Calculated properties

* Ti3S2Se4 (P-3m1): r²SCAN+D3(BJ) wavenumber of the lowest-lying optical phonon at the Brillouin zone centre (negative if imaginary) 25.60 cm⁻¹
* tetragonal AgTi2 (I4/mmm), +1% uniaxial strain along [100]: EAM (force field) wavenumber of the lowest-lying optical phonon at the Brillouin zone centre (negative if imaginary) 112.7 cm⁻¹
* rhombohedral AlGaB3N5 (R3m), at 5 GPa: HSE wavenumber of the lowest-lying optical phonon at the Brillouin zone centre (negative if imaginary) 128.6 cm⁻¹
* corundum-type V2O3 (R-3c), +2.4% uniaxial strain along [0001], other dimensions held: GGA-PBEsol (remark: doubtful) wavenumber of the lowest-lying optical phonon at the Brillouin zone centre (negative if imaginary) 225.5 cm⁻¹
* monoclinic CuRuNbW (P2/m): MACE-MPA-0 (machine-learned potential) wavenumber of the lowest-lying optical phonon at the Brillouin zone centre (negative if imaginary) 51.64 cm⁻¹
* tetragonal ordered RuRh2In2.5Ga0.5 (I4mm), +3% uniaxial strain along [110]: PET-MAD-S 1.6 (machine-learned potential) wavenumber of the lowest-lying optical phonon at the Brillouin zone centre (negative if imaginary) 59.56 cm⁻¹
* hexagonal AgF (P63/mmc), -2.4% biaxial strain in the (0001) plane: GGA-PBEsol wavenumber of the lowest-lying optical phonon at the Brillouin zone centre (negative if imaginary) 48.83 cm⁻¹
* rhombohedral Lu2OSeF2 (R-3m), -1% biaxial strain in the (11-20) plane: GGA-PBEsol wavenumber of the lowest-lying optical phonon at the Brillouin zone centre (negative if imaginary) 54.52 cm⁻¹, average electronic part of the relative permittivity 5.111, isotropically averaged refractive index n(λ → ∞) 2.261